Calculated properties

r2SCAN predicts that C₂Sc₂Zr in P-3m1 has an average volume per atom of 16 Å³/atom. r2SCAN predicts that Ca₂O₃Sr in P-3m1 has a computed E_g^dir of 4.23 eV. r2SCAN, from the optical spectrum predicts that AlCo₄Fe in C2/m has a Drude plasma energy ħω_p of 5.91 eV. r2SCAN gives Zr6CN2 in P-31m (remark: the magnetic order is undecided) a maximum local moment m_max of 0.10 Bohr magnetons, a magnetization of 0.16 T and an abs((N_↑ − N_↓)/(N_↑ + N_↓)) at E_F of 8 %. PBEsol predicts that MgPd2Sb in Fm-3m has a theoretical density of 8.87 g/cm³, a ΔE vs. competing phases of 5 meV atom⁻¹ and a total density of states (TDOS) at E_F of 0.32 per eV per atom. r2SCAN+rVV10 predicts that SbSc₃Te₃ in Pm-3m has a theoretical density of 5.41 g/cm³, a ΔE vs. competing phases of 107 meV atom⁻¹, a cohesive energy (E_coh) of 4.52 eV per atom and a total density of states (TDOS) at E_F of 0.21 per eV per atom. a thermal average over PBEsol's bands (fitted to HSE06's) gives Sr2BeO3 in Cmce an electron conductivity effective mass (HSE06) of 0.642 m_0. r2SCAN+U gives Cu2Mg(PO4)2 in P1 an average volume per atom of 11 Å³/atom.